Simulation summary

When a (100) film of CaZn2GaSi (about 8 Å thick (on the ordered crystal's own axes), with Ba for the outermost Ca) is calculated with optB88-vdW, the density of states N(E) averaged over approximately E_F ± 0.2 eV is 0.342 states/eV per atom.
When a (100) slab of Mn₂NPY (Cmcm) (7.1 Å film) is calculated with LDA, the work function is 3.7 eV.
When a (100) slab of NiRb₂S₂ (Immm) (10.3 Å film) is calculated with HSE06, the E_vac − E_CBM is 1.5 eV.
We ran HISS+SOC on the (001) surface of BaCuBSe3 (C2/m) (21.2 Å film) and found that its calculated bandgap energy is 2.1 eV.